{"formula": "melt-quenched amorphous InGaZnO4 (quench rate 3 K/ps)", "case": "H atom (neighbours In at 1.79 Å (which has 3 O), Ga at 1.95 Å (4 O); nearest O at 2.27 and 2.58 Å) at an O vacancy holding one H (charge -1; as H on metal; the missing O was bonded to 3 In; nearest metals In at 1.9 Å, In at 1.9 Å, In at 2.0 Å, Zn at 2.9 Å and Ga at 3.5 Å)", "xc": "LAK on r2SCAN geometries", "remark": "such values missed their lab check, which had only other elements; a learned potential made the glass; metals trap two of the electrons, and in HSE06 such forms are almost never as stable as charge +1; includes a lasting rearrangement of the glass", "nuclear quadrupole coupling constant C_Q of ²H [MHz]": 0.054, "quadrupole asymmetry parameter η": 0.31}
{"formula": "amorphous InZnO_x (In/Zn = 1/1)", "case": "H atom (neighbours In at 1.80 Å (which has 4 O), In at 2.03 Å (5 O); nearest O at 2.64 and 2.76 Å) at an O vacancy holding one H (charge -1; as H on metal; the missing O was bonded to 2 In and 1 Zn; nearest metals In at 1.9 Å, Zn at 2.1 Å, In at 2.2 Å, In at 3.2 Å and Zn at 3.6 Å)", "xc": "HSE06 on r2SCAN geometries", "remark": "such values missed their lab check, which had only other elements; a learned potential made the glass; the structure isn't a minimum in HSE06; it may ionize in a larger cell; metals trap two of the electrons, and in HSE06 such forms are almost never as stable as charge +1", "nuclear quadrupole coupling constant C_Q of ²H [MHz]": 0.075, "quadrupole asymmetry parameter η": 0.03}
{"formula": "amorphous InZnO_x (In/Zn = 1/3)", "case": "H atom (of a hydroxyl; nearest O at 0.976 and 2.73 Å; its O has Zn at 1.96 Å (which has 4 O), In at 2.08 Å (5 O)) at interstitial H (charge -1; as a hydroxyl; nearest metals Zn at 2.4 Å, Zn at 2.4 Å, In at 2.5 Å, In at 2.6 Å and Zn at 3.4 Å)", "xc": "r2SCAN meta-GGA", "remark": "such values missed their lab check, which had only other elements; a learned potential made the glass; it may ionize in a larger cell; metals trap two of the electrons, and in HSE06 such forms are almost never as stable as charge +1", "nuclear quadrupole coupling constant C_Q of ²H [MHz]": 0.268, "quadrupole asymmetry parameter η": 0.08}
{"formula": "amorphous indium gallium zinc oxide with an atomic ratio of In:Ga:Zn = 2:3:1", "case": "H atom (neighbours Zn at 1.56 Å (which has 3 O); nearest O at 2.58 and 2.66 Å) at interstitial H (charge -1; as H on metal; nearest metals Zn at 1.6 Å, Ga at 2.6 Å, Ga at 2.7 Å, Ga at 3.1 Å and Ga at 3.1 Å)", "xc": "r2SCAN meta-GGA", "remark": "such values missed their lab check, which had only other elements; a learned potential made the glass; usually not the lowest form at this charge", "nuclear quadrupole coupling constant C_Q of ²H [MHz]": 0.062, "quadrupole asymmetry parameter η": 0.11}
{"formula": "amorphous In-Ga-Zn oxide (In:Ga:Zn = 2:1:2)", "case": "H atom (of a hydroxyl; nearest O at 1.017 and 1.59 Å; its O has Zn at 1.91 Å (which has 4 O), Zn at 2.03 Å (4 O), In at 2.28 Å (6 O)) at interstitial H (charge -1; as a hydroxyl; nearest metals Zn at 2.4 Å, In at 2.5 Å, Zn at 2.7 Å, Zn at 2.7 Å and In at 2.9 Å)", "xc": "r2SCAN meta-GGA", "remark": "such values missed their lab check, which had only other elements; a learned potential made the glass; metals trap two of the electrons, and in HSE06 such forms are almost never as stable as charge +1; includes a lasting rearrangement of the glass", "nuclear quadrupole coupling constant C_Q of ²H [MHz]": 0.160, "quadrupole asymmetry parameter η": 0.12}
{"formula": "amorphous indium gallium zinc oxide with an atomic ratio of In:Ga:Zn = 2:1:3", "case": "H atom (neighbours In at 1.88 Å (which has 5 O), In at 2.07 Å (5 O); nearest O at 2.62 and 2.75 Å) at an O vacancy holding two H (charge 0; as two H on metals; the missing O was bonded to 1 In and 2 Zn; nearest metals Zn at 2.2 Å, In at 2.2 Å, Zn at 2.4 Å, In at 2.9 Å and Zn at 3.2 Å)", "xc": "HSE06 on r2SCAN geometries", "remark": "such values missed their lab check, which had only other elements; a learned potential made the glass", "nuclear quadrupole coupling constant C_Q of ²H [MHz]": 0.034, "quadrupole asymmetry parameter η": 0.84}
{"formula": "amorphous indium gallium zinc oxide with an atomic ratio of In:Ga:Zn = 1:2:1", "case": "H atom (neighbours Zn at 1.73 Å (which has 3 O), In at 1.97 Å (5 O); nearest O at 2.78 and 2.81 Å) at an O vacancy holding one H (charge -1; as H on metal; the missing O was bonded to 1 In, 2 Ga and 1 Zn; nearest metals Zn at 1.8 Å, In at 2.2 Å, Ga at 2.4 Å, Ga at 3.1 Å and Zn at 3.4 Å)", "xc": "r2SCAN meta-GGA", "remark": "such values missed their lab check, which had only other elements; a learned potential made the glass; it may ionize in a larger cell; metals trap two of the electrons, and in HSE06 such forms are almost never as stable as charge +1", "nuclear quadrupole coupling constant C_Q of ²H [MHz]": 0.051, "quadrupole asymmetry parameter η": 0.26}
{"formula": "amorphous indium gallium zinc oxide with an atomic ratio of In:Ga:Zn = 1:3:2", "case": "H atom (neighbours Ga at 1.55 Å (which has 3 O); nearest O at 2.49 and 2.52 Å) at an O vacancy holding one H (charge -1; as H on metal; the missing O was bonded to 2 Ga and 1 Zn; nearest metals Zn at 1.2 Å, Ga at 1.8 Å, Ga at 2.2 Å, Zn at 3.1 Å and Zn at 3.6 Å)", "xc": "LAK on r2SCAN geometries", "remark": "such values missed their lab check, which had only other elements; a learned potential made the glass; metals trap two of the electrons, and in HSE06 such forms are almost never as stable as charge +1; includes a lasting rearrangement of the glass", "nuclear quadrupole coupling constant C_Q of ²H [MHz]": 0.080, "quadrupole asymmetry parameter η": 0.09}
{"formula": "amorphous In2O3 (a-In2O3)", "case": "H atom (of a hydroxyl; nearest O at 0.984 and 2.04 Å; its O has In at 2.18 Å (which has 6 O), In at 2.23 Å (5 O), In at 2.36 Å (6 O)) at interstitial H (charge +1; as a hydroxyl; nearest metals In at 2.5 Å, In at 2.6 Å, In at 2.9 Å, In at 3.1 Å and In at 3.3 Å)", "xc": "r2SCAN meta-GGA", "remark": "such values missed their lab check, which had only other elements; a learned potential made the glass; the structure isn't a minimum in HSE06", "nuclear quadrupole coupling constant C_Q of ²H [MHz]": 0.244, "quadrupole asymmetry parameter η": 0.08}
{"formula": "amorphous indium gallium zinc oxide with an atomic ratio of In:Ga:Zn = 1:1:2", "case": "H atom (neighbours Ga at 1.56 Å (which has 3 O), Zn at 1.93 Å (4 O); nearest O at 2.23 and 2.34 Å) at interstitial H (charge -1; as H on metal; nearest metals Ga at 1.6 Å, Zn at 1.9 Å, Zn at 2.3 Å, In at 3.0 Å and Zn at 3.2 Å)", "xc": "r2SCAN meta-GGA", "remark": "such values missed their lab check, which had only other elements; a learned potential made the glass; usually not the lowest form at this charge; includes a lasting rearrangement of the glass", "nuclear quadrupole coupling constant C_Q of ²H [MHz]": 0.084, "quadrupole asymmetry parameter η": 0.06}
{"formula": "amorphous indium gallium zinc oxide with an atomic ratio of In:Ga:Zn = 5:1:3", "case": "H atom (neighbours In at 1.86 Å (which has 4 O), In at 2.08 Å (5 O); nearest O at 2.81 and 2.92 Å) at an O vacancy holding two H (charge 0; as two H on metals; the missing O was bonded to 3 In and 1 Zn; nearest metals In at 1.9 Å, In at 2.5 Å, In at 2.5 Å, Zn at 2.6 Å and In at 3.6 Å)", "xc": "LAK on r2SCAN geometries", "remark": "such values missed their lab check, which had only other elements; a learned potential made the glass", "nuclear quadrupole coupling constant C_Q of ²H [MHz]": 0.060, "quadrupole asymmetry parameter η": 0.09}
{"formula": "amorphous GaZnO_x (Ga/Zn = 1/1)", "case": "H atom (neighbours Zn at 1.56 Å (which has 3 O); nearest O at 2.53 and 2.73 Å) at an O vacancy holding two H (charge 0; as two H on metals; the missing O was bonded to 2 Ga and 2 Zn; nearest metals Ga at 1.9 Å, Zn at 2.3 Å, Zn at 2.7 Å, Zn at 3.0 Å and Ga at 3.0 Å)", "xc": "LAK on r2SCAN geometries", "remark": "such values missed their lab check, which had only other elements; a learned potential made the glass", "nuclear quadrupole coupling constant C_Q of ²H [MHz]": 0.072, "quadrupole asymmetry parameter η": 0.04}
{"formula": "amorphous InGaO_x (In/Ga = 2/1)", "case": "H atom (neighbours Ga at 1.93 Å (which has 4 O), In at 2.00 Å (5 O), In at 2.23 Å (3 O); nearest O at 2.45 and 2.52 Å) at an O vacancy holding one H (charge -1; as H on metal; the missing O was bonded to 3 In and 1 Ga; nearest metals In at 1.7 Å, Ga at 2.2 Å, In at 2.2 Å, Ga at 2.5 Å and Ga at 3.5 Å)", "xc": "LAK on r2SCAN geometries", "remark": "such values missed their lab check, which had only other elements; a learned potential made the glass; metals trap two of the electrons, and in HSE06 such forms are almost never as stable as charge +1", "nuclear quadrupole coupling constant C_Q of ²H [MHz]": 0.032, "quadrupole asymmetry parameter η": 0.81}
{"formula": "amorphous In-Zn oxide (In:Zn = 1:5)", "case": "H atom (neighbours Zn at 1.66 Å (which has 3 O), Zn at 1.81 Å (3 O); nearest O at 2.73 and 2.86 Å) at an O vacancy holding one H (charge +1; as H on metal; the missing O was bonded to 4 Zn; nearest metals Zn at 2.0 Å, Zn at 2.1 Å, Zn at 2.2 Å, Zn at 2.6 Å and Zn at 3.6 Å)", "xc": "r2SCAN meta-GGA", "remark": "such values missed their lab check, which had only other elements; a learned potential made the glass; includes a lasting rearrangement of the glass", "nuclear quadrupole coupling constant C_Q of ²H [MHz]": 0.055, "quadrupole asymmetry parameter η": 0.43}
{"formula": "amorphous In-Ga-Zn oxide (In:Ga:Zn = 2:1:1)", "case": "H atom (of a hydroxyl; nearest O at 0.969 and 2.43 Å; its O has In at 2.13 Å (which has 5 O), In at 2.27 Å (6 O)) at interstitial H (charge -1; as a hydroxyl; nearest metals In at 2.6 Å, In at 2.7 Å, Zn at 2.8 Å, Ga at 2.8 Å and Zn at 3.2 Å)", "xc": "HSE06 on r2SCAN geometries", "remark": "such values missed their lab check, which had only other elements; a learned potential made the glass; it may ionize in a larger cell; metals trap two of the electrons, and in HSE06 such forms are almost never as stable as charge +1", "nuclear quadrupole coupling constant C_Q of ²H [MHz]": 0.296, "quadrupole asymmetry parameter η": 0.07}
{"formula": "amorphous indium gallium zinc oxide with an atomic ratio of In:Ga:Zn = 3:1:2", "case": "H atom (of a hydroxyl; nearest O at 1.007 and 1.53 Å; its O has Zn at 2.01 Å (which has 5 O), Zn at 2.04 Å (4 O), Zn at 2.08 Å (5 O)) at interstitial H (charge +1; as a hydroxyl; nearest metals Zn at 2.3 Å, Zn at 2.3 Å, Zn at 2.5 Å, In at 2.6 Å and In at 2.7 Å)", "xc": "HSE06 on r2SCAN geometries", "remark": "such values missed their lab check, which had only other elements; a learned potential made the glass", "nuclear quadrupole coupling constant C_Q of ²H [MHz]": 0.171, "quadrupole asymmetry parameter η": 0.06}
{"formula": "amorphous indium gallium zinc oxide with an atomic ratio of In:Ga:Zn = 3:1:1", "case": "H atom (neighbours Ga at 1.66 Å (which has 4 O), In at 1.92 Å (5 O); nearest O at 2.50 and 2.65 Å; H at 2.29 Å) at an O vacancy holding two H (charge 0; as two H on metals; the missing O was bonded to 3 In and 1 Ga; nearest metals Ga at 1.8 Å, In at 2.3 Å, In at 2.7 Å, In at 2.7 Å and In at 3.4 Å)", "xc": "HSE06 on r2SCAN geometries", "remark": "such values missed their lab check, which had only other elements; a learned potential made the glass", "nuclear quadrupole coupling constant C_Q of ²H [MHz]": 0.076, "quadrupole asymmetry parameter η": 0.14}
{"formula": "amorphous In-Zn oxide (In:Zn = 2:1)", "case": "H atom (neighbours In at 1.91 Å (which has 5 O), In at 1.92 Å (5 O); nearest O at 2.46 and 2.51 Å) at interstitial H (charge -1; as H on metal; nearest metals In at 1.9 Å, In at 1.9 Å, In at 3.0 Å, In at 3.1 Å and In at 3.4 Å)", "xc": "r2SCAN meta-GGA", "remark": "such values missed their lab check, which had only other elements; a learned potential made the glass; the structure isn't a minimum in HSE06; usually not the lowest form at this charge", "nuclear quadrupole coupling constant C_Q of ²H [MHz]": 0.037, "quadrupole asymmetry parameter η": 0.64}
{"formula": "amorphous indium gallium zinc oxide with an atomic ratio of In:Ga:Zn = 4:1:1", "case": "H atom (neighbours Ga at 1.78 Å (which has 4 O), In at 1.84 Å (5 O); nearest O at 2.47 and 2.48 Å) at an O vacancy holding one H (charge -1; as H on metal; the missing O was bonded to 1 In and 2 Ga; nearest metals Zn at 1.7 Å, In at 1.8 Å, In at 2.3 Å, In at 2.4 Å and Ga at 3.5 Å)", "xc": "LAK on r2SCAN geometries", "remark": "such values missed their lab check, which had only other elements; a learned potential made the glass; metals trap two of the electrons, and in HSE06 such forms are almost never as stable as charge +1", "nuclear quadrupole coupling constant C_Q of ²H [MHz]": 0.073, "quadrupole asymmetry parameter η": 0.15}
{"formula": "amorphous indium gallium zinc oxide with an atomic ratio of In:Ga:Zn = 1:4:1", "case": "H atom (neighbours Zn at 1.72 Å (which has 3 O), In at 1.90 Å (4 O); nearest O at 2.67 and 2.91 Å) at an O vacancy holding one H (charge +1; as H on metal; the missing O was bonded to 1 In and 2 Ga; nearest metals Zn at 2.0 Å, In at 2.3 Å, Ga at 2.7 Å, Ga at 3.1 Å and Ga at 3.4 Å)", "xc": "r2SCAN meta-GGA", "remark": "such values missed their lab check, which had only other elements; a learned potential made the glass; includes a lasting rearrangement of the glass", "nuclear quadrupole coupling constant C_Q of ²H [MHz]": 0.051, "quadrupole asymmetry parameter η": 0.46}
{"formula": "amorphous InGaO_x (In/Ga = 1/2)", "case": "H atom (neighbours In at 1.87 Å (which has 5 O), In at 1.88 Å (5 O); nearest O at 2.47 and 2.47 Å) at interstitial H (charge -1; as H on metal; nearest metals In at 1.9 Å, In at 1.9 Å, Ga at 2.7 Å, Ga at 2.8 Å and Ga at 3.3 Å)", "xc": "HSE06 on r2SCAN geometries", "remark": "such values missed their lab check, which had only other elements; a learned potential made the glass; usually not the lowest form at this charge", "nuclear quadrupole coupling constant C_Q of ²H [MHz]": 0.069, "quadrupole asymmetry parameter η": 0.18}
{"formula": "amorphous indium gallium zinc oxide with an atomic ratio of In:Ga:Zn = 2:2:1", "case": "H atom (of a hydroxyl; nearest O at 0.969 and 2.32 Å; its O has Zn at 1.99 Å (which has 4 O), In at 2.26 Å (6 O), In at 2.47 Å (4 O)) at interstitial H (charge -1; as a hydroxyl; nearest metals Zn at 2.2 Å, In at 2.5 Å, In at 2.6 Å, Ga at 2.7 Å and Zn at 2.7 Å)", "xc": "LAK on r2SCAN geometries", "remark": "such values missed their lab check, which had only other elements; a learned potential made the glass; metals trap two of the electrons, and in HSE06 such forms are almost never as stable as charge +1; includes a lasting rearrangement of the glass", "nuclear quadrupole coupling constant C_Q of ²H [MHz]": 0.292, "quadrupole asymmetry parameter η": 0.04}
{"formula": "amorphous indium gallium zinc oxide with an atomic ratio of In:Ga:Zn = 3:2:1", "case": "H atom (neighbours In at 1.73 Å (which has 4 O), In at 2.40 Å (6 O); nearest O at 2.47 and 2.50 Å) at an O vacancy holding two H (charge 0; as two H on metals; the missing O was bonded to 2 In and 1 Zn; nearest metals In at 2.0 Å, Zn at 2.3 Å, In at 2.4 Å, Ga at 2.8 Å and Ga at 3.4 Å)", "xc": "r2SCAN meta-GGA", "remark": "such values missed their lab check, which had only other elements; a learned potential made the glass", "nuclear quadrupole coupling constant C_Q of ²H [MHz]": 0.057, "quadrupole asymmetry parameter η": 0.09}
{"formula": "amorphous indium gallium zinc oxide with an atomic ratio of In:Ga:Zn = 10:1:1", "case": "H atom (neighbours In at 1.73 Å (which has 4 O), In at 2.20 Å (5 O); nearest O at 2.26 and 2.60 Å) at interstitial H (charge -1; as H on metal; nearest metals In at 1.7 Å, In at 2.2 Å, Zn at 2.3 Å, Zn at 3.4 Å and In at 3.5 Å)", "xc": "r2SCAN meta-GGA", "remark": "such values missed their lab check, which had only other elements; a learned potential made the glass; usually not the lowest form at this charge; includes a lasting rearrangement of the glass", "nuclear quadrupole coupling constant C_Q of ²H [MHz]": 0.063, "quadrupole asymmetry parameter η": 0.17}